Calculated properties

formula  space group  theory  calculated band-gap energy [eV]
PtAu$_{3}$  P4/mmm  PBEsol  0.00